{"formula": "baddeleyite-type HfO2", "case": "defect pair of In replacing Hf and N replacing O, charge +1, spin 1/2, on the O site with 3 Hf at a mean 2.08 Å, about C1 symmetry, nucleus: O with 3 Hf at 2.05 to 2.11 Å, 2.7 Å from the atom with the most spin", "xc": "r2SCAN on HSE06 geometries", "¹⁷O quadrupolar coupling constant CQ [MHz]": -0.82, "site spin magnetisation (Voronoi-cell integration) [electrons]": 0.032}